{"compound": "MoPt₂Ge₂Si", "space_group": "Pmc2₁, #26", "method": "DFT (r2SCAN)", "mean Bader basin volume (Mo) [Å³]": 14.7, "mean Bader basin volume (Pt) [Å³]": 19.0, "mean Bader basin volume (Ge) [Å³]": 14.0, "mean Bader basin volume (Si) [Å³]": 12.1}
{"compound": "Ta12NbO33", "space_group": "C2", "method": "DFT (r2SCAN)", "mean Bader basin volume (Ta) [Å³]": 9.3, "mean Bader basin volume (Nb) [Å³]": 10.8, "mean Bader basin volume (O) [Å³]": 15.1}
{"compound": "FeTaTe5", "space_group": "Cmcm", "method": "r²SCAN+rVV10", "mean Bader basin volume (Fe) [Å³]": 12.3, "mean Bader basin volume (Ta) [Å³]": 14.8, "mean Bader basin volume (Te) [Å³]": 32.3}
{"compound": "C4H10CuIN2", "space_group": "C2/m", "method": "r²SCAN+rVV10", "mean Bader basin volume (N) [Å³]": 10.5, "mean Bader basin volume (H) [Å³]": 6.0, "mean Bader basin volume (Cu) [Å³]": 14.2, "mean Bader basin volume (C) [Å³]": 7.5, "mean Bader basin volume (I) [Å³]": 48.4}
{"compound": "RbCoPaS3", "space_group": "Cmcm", "method": "DFT (r2SCAN)", "mean Bader basin volume (Rb) [Å³]": 27.3, "mean Bader basin volume (Co) [Å³]": 13.2, "mean Bader basin volume (Pa) [Å³]": 19.1, "mean Bader basin volume (S) [Å³]": 29.0}
{"compound": "Ti₄ZnGe₇", "space_group": "I4̄m2, #119", "method": "DFT (r2SCAN)", "mean Bader basin volume (Ti) [Å³]": 10.7, "mean Bader basin volume (Zn) [Å³]": 14.1, "mean Bader basin volume (Ge) [Å³]": 19.1}
{"compound": "L12 DyAl₃", "method": "DFT (r2SCAN)", "mean Bader basin volume (Dy) [Å³]": 17.0, "mean Bader basin volume (Al) [Å³]": 19.6}
{"compound": "Cs₆TlSb₃", "space_group": "P2₁/m, #11", "method": "r²SCAN+rVV10", "mean Bader basin volume (Cs) [Å³]": 41.1, "mean Bader basin volume (Tl) [Å³]": 35.1, "mean Bader basin volume (Sb) [Å³]": 57.8}
{"compound": "C₁₀H₂₂O₂", "space_group": "P2₁/c, #14", "method": "r²SCAN+rVV10", "mean Bader basin volume (C) [Å³]": 7.8, "mean Bader basin volume (H) [Å³]": 5.9, "mean Bader basin volume (O) [Å³]": 16.4}
{"compound": "Ca2AgZnF8", "space_group": "P-1", "method": "DFT (r2SCAN)", "mean Bader basin volume (Ag) [Å³]": 15.2, "mean Bader basin volume (Ca) [Å³]": 11.3, "mean Bader basin volume (Zn) [Å³]": 9.6, "mean Bader basin volume (F) [Å³]": 13.7}
{"compound": "ThFe4As12", "space_group": "Im-3", "method": "DFT (r2SCAN)", "mean Bader basin volume (Th) [Å³]": 20.5, "mean Bader basin volume (Fe) [Å³]": 11.0, "mean Bader basin volume (As) [Å³]": 18.2}
{"compound": "TiVCu4In2", "space_group": "P4/mmm", "method": "DFT (r2SCAN)", "mean Bader basin volume (Ti) [Å³]": 10.8, "mean Bader basin volume (V) [Å³]": 12.2, "mean Bader basin volume (Cu) [Å³]": 15.0, "mean Bader basin volume (In) [Å³]": 17.9}
{"compound": "Na₈As₂Se", "space_group": "C2/m, #12", "method": "r²SCAN+rVV10", "mean Bader basin volume (Na) [Å³]": 11.2, "mean Bader basin volume (As) [Å³]": 60.3, "mean Bader basin volume (Se) [Å³]": 55.3}
{"compound": "BaNi₃As₂", "space_group": "C2/m, #12", "method": "DFT (r2SCAN)", "mean Bader basin volume (Ba) [Å³]": 26.3, "mean Bader basin volume (Ni) [Å³]": 12.7, "mean Bader basin volume (As) [Å³]": 21.6}
{"compound": "Cs₂KScBr₆", "space_group": "Fm3̄m, #225", "method": "r²SCAN+rVV10", "mean Bader basin volume (Cs) [Å³]": 42.6, "mean Bader basin volume (K) [Å³]": 19.1, "mean Bader basin volume (Sc) [Å³]": 10.1, "mean Bader basin volume (Br) [Å³]": 41.9}
{"compound": "Bi3Te2Se", "space_group": "P-3m1", "method": "r²SCAN+rVV10", "mean Bader basin volume (Bi) [Å³]": 29.7, "mean Bader basin volume (Te) [Å³]": 38.2, "mean Bader basin volume (Se) [Å³]": 33.7}
{"compound": "LiCuInF₆", "space_group": "P4₂nm, #102", "method": "r²SCAN+U", "mean Bader basin volume (Li) [Å³]": 3.0, "mean Bader basin volume (Cu) [Å³]": 8.8, "mean Bader basin volume (In) [Å³]": 11.1, "mean Bader basin volume (F) [Å³]": 13.8}
{"compound": "Y₄CoB₁₄", "space_group": "P4/mnc, #128", "method": "DFT (r2SCAN)", "mean Bader basin volume (Y) [Å³]": 13.2, "mean Bader basin volume (Co) [Å³]": 10.5, "mean Bader basin volume (B) [Å³]": 9.4}
{"compound": "Zn₂Ga", "space_group": "Fd3̄m, #227", "method": "DFT (r2SCAN)", "mean Bader basin volume (Zn) [Å³]": 14.7, "mean Bader basin volume (Ga) [Å³]": 18.7}
{"compound": "Y₂TiIr₄P₃", "space_group": "P4̄m2, #115", "method": "DFT (r2SCAN)", "mean Bader basin volume (Y) [Å³]": 14.1, "mean Bader basin volume (Ti) [Å³]": 9.8, "mean Bader basin volume (Ir) [Å³]": 20.3, "mean Bader basin volume (P) [Å³]": 15.2}
{"compound": "SrSiP2", "space_group": "C2/c", "method": "DFT (r2SCAN)", "mean Bader basin volume (Sr) [Å³]": 19.6, "mean Bader basin volume (Si) [Å³]": 8.6, "mean Bader basin volume (P) [Å³]": 32.0}
{"compound": "Rb₂N₂Te", "space_group": "C2/c, #15", "method": "r²SCAN+rVV10", "mean Bader basin volume (Rb) [Å³]": 29.7, "mean Bader basin volume (N) [Å³]": 17.5, "mean Bader basin volume (Te) [Å³]": 59.8}
{"compound": "CaMg2Au4Zn", "space_group": "R-3m", "method": "DFT (r2SCAN)", "mean Bader basin volume (Ca) [Å³]": 13.8, "mean Bader basin volume (Mg) [Å³]": 6.1, "mean Bader basin volume (Au) [Å³]": 28.9, "mean Bader basin volume (Zn) [Å³]": 12.2}
{"compound": "RbNa₂PuF₆", "space_group": "R3, #146", "method": "r²SCAN+U", "mean Bader basin volume (Rb) [Å³]": 25.5, "mean Bader basin volume (Na) [Å³]": 8.1, "mean Bader basin volume (Pu) [Å³]": 20.7, "mean Bader basin volume (F) [Å³]": 17.3}